DFT results

formula & symmetry & case & functional & remark & result \\
\hline
C & Fd$\bar{3}$m, No. 227 & tin–aluminum defect pair (Sn$_\text{C}$–Al$_\text{C}$), charge 0, spin 1/2, about Cs symmetry, nucleus: C with 3 C at 1.47 to 1.53 Å and 1 Al at 1.81 Å, 2.21 Å from the atom with the most spin & PBEsol on HSE06 geometries & - & isotropic ¹³C hyperfine coupling constant 90.8 MHz; ¹³C anisotropic hyperfine parameter b (A∥ = a + 2b) 38.1 MHz; net unpaired spin inside the atomic Voronoi polyhedron 0.303 electrons \\
4H-SiC & P63mc & S on C's site next to Ti on Si's site, 4H polytype, charge 0, spin 1, on the quasi-cubic site of C and the quasi-cubic site of Si, about C3v symmetry, nucleus: C with 3 Si at 1.81 to 1.83 Å and 1 Ti at 2.06 Å, 2.06 Å from the atom with the most spin, mean of 3 alike & r²SCAN on HSE06 geometries & in a test radical the isotropic part was over 25% off the all-electron value & isotropic ¹³C hyperfine coupling constant -4.93 MHz; ¹³C anisotropic hyperfine parameter b (A∥ = a + 2b) 1.41 MHz \\